* LaCsSSe in R3m, no. 160: PET-OMat-S (machine-learned potential) elastic stiffness c44 16.89 GPa, ν_VRH 0.264, polycrystalline longitudinal sound velocity 3.544 km s⁻¹, S-wave velocity of the polycrystalline material 2.006 km s⁻¹, ΘD (elastic) 203.2 K